Calculated properties

| crystal | space group | method | remark | highest-frequency Γ mode without LO–TO splitting [cm-1] |
|---|---|---|---|---|
| VGa2O4 | Imma | CHGNet 0.3.0 (machine-learned potential) | without LO-TO splitting | 499 |